According to r²SCAN+rVV10, a wurtzite-phase AlN (0001) layer between two grounded O-terminated IrO₂ (101) contacts (8 cation planes thick, rutile IrO2 strained to fit the film, single domain, polarized from bottom to top, with one N vacancy in the outermost layer at the bottom interface, one per 50 Å², neutral cell) (remark: not checked against measurements; an electrode reconstructed) has a ΔE_vac (ref. N₂, 0 K, uncorrected) of 0.12 eV, an excess Bader electron count due to the defect, summed over the bottom electrode's own atoms of 0.63 and a defect-induced change in total Bader electron population of the top electrode's host atoms of 0.03.

At the LDA on r²SCAN+rVV10 geometries level, a short-circuited W(110)/wurtzite AlN(0001)/W(110) capacitor (8 cation planes thick, bcc W strained to fit the film, abrupt single-domain model, polarized from bottom to top, with one N vacancy in the layer of cation plane 3 from the bottom, one per 42 Å², neutral cell) (remark: not checked against measurements) shows a ΔE_vac (ref. N₂, 0 K, uncorrected) of 5.81 eV.

At the RPBE on r²SCAN+rVV10 geometries level, a shorted capacitor of wurtzite Al0.67Sc0.33N (0001) between Al(111) electrodes (8 cation planes thick, ordered alloy with zigzag chains of the rarer cation, fcc Al strained to fit the film, abrupt single-domain model, polarized from bottom to top, with one N vacancy in the outermost layer at the bottom interface, one per 55 Å², neutral cell) (remark: not checked against measurements; an electrode reconstructed) shows a ΔE_vac (ref. N₂, 0 K, uncorrected) of 2.62 eV.